* clean β-Ga2O3(010) slab, surface Ga atom (bonded to 3 O, and to Cl of the adsorbate; 0.1 Å below the adsorbate-free surface's top heavy atom; one of 4 alike) beside reacted SiCl4 (split into Cl2Si (on O) and 2 × Cl (on Ga)), coverage = 0.73/nm2: r2SCAN+rVV10 (remark: the surface is metastable, as it has a lower form; other products may be lower) shortest Ga–O bond 1.76 angstrom, Ga-O bond length (max) 1.88 angstrom, distance from surface Ga to the bonded Cl atom of the adsorbate 2.40 angstrom